Calculated properties

1. V_O+NH defect near the interface of monoclinic-phase HfO2(001) on amorphous SiO2, depth in a-SiO2 = 6.2 Å, relative to interface 1: HSE06 (remark: one site in one model; includes a wider rearrangement of the stack; not checked against measurements) passivation reaction energy (negative if exothermic) exchanging atoms with N2 molecules and H2 molecules (Fermi level at mid-gap of monoclinic HfO2) -0.48 eV, passivation reaction energy (negative if exothermic) from NH3, releasing H2 (Fermi level at mid-gap of monoclinic HfO2) 0.63 eV
2. slab model of the monoclinic HfO2 (001) surface (P21/c, free-standing, 6 cation layers), 2×1 in-plane supercell, bare slab, 2 Sm replacing Hf plus 1 O vacancy in a 53 Å² cell, dopants in the topmost cation layer: PBEsol on r2SCAN+rVV10 geometries (remark: not checked against measurements; includes a lasting rearrangement of the host) samarium dissolution energy (bixbyite Sm2O3 in, monoclinic HfO2 out) -0.462 eV per Sm, Δ(E_vac,near − E_vac,far) on doping (faces near to and far from the dopants) -1.34 eV
3. bare θ-TaN(0001), ending in Ta, ordered monolayer of the phosphonic acid C4H11O3P (R-PO(OH)2 → RPO3H* + ½ H2, R = butyl), 3.84 molecules per nm², 2 per cell: BEEF-vdW on rev-vdW-DF2 geometries (remark: not checked against measurements) work function Φ of the uncoated substrate 5.25 eV
4. α-cristobalite SiO2(101) surface with 4.9 OCH3 groups per nm², surface O atom (bonded to H and Si; donating an H bond to O; 1.2 Å below the adsorbate-free surface's top heavy atom) beside reacted H2O (split into CH4O (with CH3 from the slab, with no bond to the surface) and H (on O)), coverage 0.61 × 10¹⁴ cm⁻²: PBEsol ΔSCF on r2SCAN+rVV10 geometries (remark: its lab check passed, but had no case like this; other products may be lower) O 1s binding energy (referenced to the vacuum level of the adsorbate-free surface, calibrated to one measured line) 536.60 eV, O 1s CLS relative to the substrate component -0.26 eV
5. reaction Ti(N(CH3)2)2Cl* → Ti(N(CH3)2)2* + Cl* on Si/Ti-terminated Ti5Si3(0001): rev-vdW-DF2 (remark: the program warned about an electronic state) d(Ti–Cl) at the transition state for the bond being cleaved 3.47 angstrom, ν_imag of the transition state (magnitude, slab frozen) 89 cm-1, net QTAIM charge on the adsorbate in the transition state -0.58 e, E_ZPE(TS) − E_ZPE(IS) -0.06 eV
6. niobium carbide (Fm-3m), mode I cleavage on (111), interlayer spacing 1.29 Å at the cut, C termination on one face and Nb on the other: RPBE on rescaled r2SCAN geometries (remark: not checked against measurements; may be of another magnetic state; may depend on the slab's thickness) relaxed work of separation W_sep in the 1×1 surface cell (both surfaces combined) 7.51 J m⁻²
7. near-interface Si vacancy in HfO2/Si(001), 0.3 Å into the Si from interface 2, the lower (001) face of Si against HfO2, at a site bonded to 2 O + 2 Si, Fermi level at the VBM of Si, against Si: r2SCAN (remark: one site in one model; the defect moves or rebonds away from this site; includes a wider rearrangement of the stack; not checked against measurements) defect formation energy in charge state +1 2.42 eV
8. intermediate of the gas-phase silylation Pt(acac)2 + SiH2Cl2 → Pt(SiHCl2)(acac) + Hacac, singlet, whose only reacting bonds are the old Pt-O and the new Pt-Si; Hacac: acetylacetone (enol), acac: acetylacetonate: ωB97M-V//ωB97X-D3(BJ) (remark: not checked against measurements) H_rel (298 K, separated reactants as zero) -54.1 kJ mol⁻¹
9. Si(100)-(2×1) with one OH and one H coadsorbed on each dimer in a non-alternating arrangement along the row, C atom (in C6H18N3Sn; bonded to 3 H and N; one of 6 alike) of the adsorbed product of the step O-H* + Sn(NMe2)4 → O-Sn(NMe2)3* + HNMe2, coverage 0.85 × 10¹⁴ cm⁻²: HSE06 ΔSCF on r2SCAN+rVV10 geometries (remark: its lab check passed, but had no case like this; the surface is metastable, as it has a lower form; the product may have lower forms) C 1s binding energy (referenced to the vacuum level of the adsorbate-free surface, calibrated to one measured line) 290.67 eV
10. single O vacancy in the near-interface region of an amorphous Al2O3/(-201)-oriented β-Ga2O3 structure, d = 1.1 Å from interface 1 into a-Al2O3, local coordination 3 × Al: r2SCAN (remark: one site in one model; a metastable level in HSE06; not converged with the cell's size; a lower structure may be missing; the same calculation in HSE06 missed its lab check) (+2/+1) charge-state transition level above the valence-band edge of β-Ga2O3 2.87 eV
11. amorphous Ga-Zn oxide (Ga:Zn = 1:1), O atom (bonded to 2 Ga and 1 Zn; 3.18 Å from the defect) at an O vacancy holding two H (charge +2; as one H on metal and a hydroxyl; the missing O was bonded to 2 Ga and 1 Zn; nearest metals Ga at 1.8 Å, Zn at 2.2 Å, Ga at 2.9 Å, Zn at 3.1 Å and Ga at 3.2 Å): r2SCAN (remark: not checked against measurements; a learned potential made the glass; without the cell's charged background, about 0.2 eV higher per unit of positive charge; with the core hole its sign may differ) initial-state O 1s core-level shift (CLS) from the mean O binding energy in the defect-free film 0.41 eV, initial-state oxygen 1s core-electron binding energy minus that of the same atom without the defect 0.25 eV
12. scandium and molybdenum co-doped HfO2, antipolar orthorhombic phase (Pbca), at 12.5% and 6.25% of cation sites, respectively, zero external stress, random alloy modelled by one Hf26Sc4Mo2O64 SQS: HSE06 on r2SCAN+rVV10 geometries (remark: not checked against measurements) energy referenced to the polar Pca21 structure 0.9 meV per formula unit
13. bare Ir(111), reaction WCl4* → WCl3* + Cl* (further dissociation; following WCl5 → WCl4* + Cl*; the grafted W is bonded to four Ir of the surface), 1.02 nm² cell: r2SCAN+rVV10 change in the calculated reaction energy on including ZPE 0.00 eV
14. amorphous In-Ga-Zn-O (In:Ga:Zn = 10:1:1), O atom (bonded to 3 In; 3.91 Å from the defect) at interstitial H (charge -1; as a hydroxyl; nearest metals Ga at 2.5 Å, In at 2.7 Å, In at 2.9 Å, In at 2.9 Å and In at 2.9 Å): LAK on r2SCAN geometries (remark: such values missed their lab check; a learned potential made the glass; metals trap two of the electrons, and in HSE06 such forms are almost never as stable as charge +1) ¹⁷O NMR quadrupolar coupling parameter C_Q 4.22 MHz
15. isolated Y adatom on Pt(111): transition-state theory on RPBE with r2SCAN+rVV10's prefactor (remark: the same calculation in r2SCAN+rVV10 missed its lab check on barriers; only a scale, as the barrier is under 3 kT) surface-diffusion hop rate per path, lowest-barrier direction, 400 °C 1.9e+11 s⁻¹
16. cubic strontium titanate (Pm-3m), rhodium replacing titanium: HSE06 (remark: less sure for a partly filled d or f shell; the host's gap is unsure) ε(+2/+1) − E_v 0.55 eV, E_c − ε(+2/+1) 2.79 eV, ε(+1/0) − E_v 0.94 eV, donor ionization energy (+1/0) 2.39 eV, acceptor ionization energy (0/-1) 1.19 eV, E_c − ε(0/-1) 2.14 eV